According to r2SCAN, Sr2Pd4ZnGe3 in P-4m2 has an absorption of a small sphere in water (400 to 700 nm) of 34 μm²/μm³ and an absorption of a small sphere in water (700 to 1350 nm) of 5.3 μm²/μm³.

At the r2SCAN+rVV10 level, monoclinic Sr2LaAgTe4 in P2/m, monoclinic shows a gap slope with pressure of -64.2 meV/GPa, a computed gap slope with log volume of 2.71 eV, a computed least direct gap slope with log volume of 2.10 eV and a hydrostatic bulk modulus of 42.3 GPa.

At the r2SCAN level, orthorhombic AgRhF7 in Pnma, orthorhombic shows a mean Bader charge (Ag) of 1.34 e, a mean Bader charge (Rh) of 2.29 e and a mean Bader charge (F) of -0.52 e.

At the r2SCAN+rVV10 level, monoclinic C19H16BrNO in P2_1, monoclinic shows a distance to the next valence band of 0.00 eV.